Simulation summary

LAK ΔSCF on r2SCAN geometries run on amorphous Al2O3 between Mo(110) electrodes with 6.2 more O per nm², O atom (bonded to 3 Al at 1.75 to 1.94 Å; 2.4 Å from the defect's centre; 3.0 Å into the amorphous Al2O3 from the electrode's outer plane) at an O vacancy (1.2 Å outside the electrode's outer plane) in a stack (remark: atoms' shifts narrowly missed their lab check; one small model of the interface; the stack has a lower, rebuilt form; the oxide's binding energies are probably too high) finished: core-level O 1s binding energy (from the Fermi level, calibrated to one measured line) = 531.28 eV